Computed values

## Hg2 Mg2 S5 Zn1 [Cm, monoclinic]
HSE06 results
volume: 23 Å³ per atom

## Al3 As1 Ga2 P4 [Imm2, orthorhombic], +2.4% (010) biaxial strain
r2SCAN results
volume: 22 Å³ per atom